Calculated properties

The (113) surface of LaFeAsO (P4/nmm) (ending in half a plane of Fe2As2 over La, 2 O, La, Fe2As2 and La, from the bulk band edges) was studied in hybrid DFT (HSE06), where its surface electron affinity χ equals 2.73 eV.